r²SCAN+rVV10 gives a single Cu adatom on Ru(0001) with Mo in a quarter of its top layer (remark: this method missed its lab check on metal adatoms; the added element's arrangement is assumed) an adatom binding energy relative to the free atom (negative = bound) of -3.758 eV. DFT-PBEsol predicts that an isolated Ru adatom on Mo(110) with 25% Ir in the top layer (remark: the same calculation in r2SCAN+rVV10 missed its lab check on metal adatoms; the added element's arrangement is assumed) has an adatom binding energy relative to the free atom (negative = bound) of -7.149 eV.